Ag2Ga2S3Se (space group C2) was studied in HSE06, where its formation energy equals -0.62 eV per atom.
Within rVV10, AgAlSSe (space group Pm) is found to have a formation energy of -0.58 eV per atom.
Al2HfO5 (space group C2/c) was studied in r2SCAN, where its formation energy equals -3.37 eV per atom.
Zn4Sn3GeN8 (space group P1) was studied in PET-MAD-S 1.6 (machine-learned potential), where its formation energy equals -0.19 eV per atom.